r2SCAN molecular dynamics gives one impact of a neutral 25 eV Kr atom on H-terminated Si(100)-(2×1) (one H per dimer atom) (normal-incidence trajectory, lateral offset 1.92 Å from Si (1.2 Å below top) and 0.14 Å from Si (2.5 Å below top), T = 0 K, depths from the top host atom (positive into the slab)) (remark: one trajectory, not a mean) a kinetic energy (KE) of the substrate atoms at a simulation time of 1.3 fs of 0.00 eV, a kinetic energy (KE) of the substrate atoms at a simulation time of 9.8 fs of 0.00 eV, a kinetic energy (KE) of the substrate atoms at a simulation time of 18.4 fs of 0.01 eV, a kinetic energy (KE) of the substrate atoms at a simulation time of 27.1 fs of 0.02 eV, a kinetic energy (KE) of the substrate atoms at a simulation time of 35.9 fs of 0.09 eV and a kinetic energy (KE) of the substrate atoms at a simulation time of 45.4 fs of 0.80 eV.